Calculated properties

- Cu1 In2 O4 (space group Fd-3m, #227), neutral In interstitial, 28 atoms per supercell: DFT (LDA) total magnetization of the cell 0.901 μB, largest local spin magnetic moment μ_spin 0.339 μB
- ScGaInN3 (space group Pm): hybrid DFT (HSE06) calculated band-gap energy 1.8 eV